We ran SevenNet-0 (machine-learned potential) on PbS8Sn3 (Cmmm) and found that its cell volume per atom is 25.5 Å³ per atom.
When AlCMn3 (Pm-3m) (P = 10 GPa) is calculated with PBE, the D(E) averaged from about 0.2 eV below to about 0.2 eV above EF is 0.700 states/eV per atom, the spin polarisation of the electronic states near the Fermi level is -40.57 % and the largest single-site spin moment (m_max) is 1.147 Bohr magnetons. In the lab, AlCMn3 (perovskite type, Pm-3m) at ambient pressure shows an ordered moment of 1.25 μB (for Mn).
We ran SevenNet-0+D3(BJ) (machine-learned potential) on O4PbZn2 (Fd-3m) (remark: without LO-TO splitting) and found that its highest Γ-point phonon frequency is 570 cm^-1.
When GaSc3AlN5 (Cm) is calculated with PET-OMAD-S (machine-learned potential), the formation energy from the elements is -1.51 eV/atom.
When HfSi2Zr (Pmn2_1) is calculated with PBEsol, the cell volume per atom is 17.0 Å³ per atom.
We ran PBEsol on FeGe2 (Fmmm) (+2% biaxial strain in the (110) plane) and found that its cell volume per atom is 14.2 Å³ per atom.
When AlB2-type scandium diboride (+2% [11-20] uniaxial strain) is calculated with PBE, the D(E) averaged from about 0.2 eV below to about 0.2 eV above EF is 0.309 states/eV per atom, the average Fermi velocity is 5.930 10⁵ m/s, the strain energy Es is 5.798 meV per atom and the longitudinal stress in uniaxial tension (+) or compression (−) is 9.159 GPa.
We ran SCAN on HgS2Sn (R-3m) and found that its D(E) averaged from about 0.2 eV below to about 0.2 eV above EF is 0.312 states/eV per atom and its average Fermi velocity is 5.741 10⁵ m/s.
We ran PBEsol on Ag3Au3Sn2 (P-6m2) and found that its cell volume per atom is 18.4 Å³ per atom.
When Cd2InGaO5 (P63/mmc) (+0.8% biaxial strain in the (10-10) plane) is calculated with PBE, the cell volume per atom is 14.2 Å³ per atom.
When Cu5NiO4 (Pmn2_1) is calculated with r2SCAN, the total magnetic moment per atom is 0.30 μB per atom.
When InGaPSb (P2221) is calculated with PBE, the ρ is 4.983 g/cm^3, the average nearest-neighbor distance is 2.558 angstrom, the unit cell dimension a is 6.088 angstrom, the b is 6.103 angstrom, the length of lattice vector c is 6.051 angstrom and the ⟨dNN⟩ (P site, 4-fold coordination) is 2.547 angstrom.
When Bi4GeSnTe8 (C2/m) is calculated with MACE-MPA-0 (machine-learned potential), the B0 is 37 GPa.
When TaSnS2Se2 (C2/m) is calculated with PBE+D3(BJ), the ρ is 6.297 g/cm^3, the average nearest-neighbor distance is 2.556 angstrom, the unit cell dimension a is 13.24 angstrom, the b is 3.564 angstrom, the length of lattice vector c is 6.647 angstrom and the conventional-cell β is 118.7 °.
When Al2AsP (R3m) is calculated with SevenNet-0+D3(BJ) (machine-learned potential), the cell volume per atom is 21.4 Å³ per atom.
When Nb3Pb2Ta3 (R32) ((0001) biaxial strain, ε = -1.2%) is calculated with PBE, the strain along the (0001) plane normal is 2.547 %.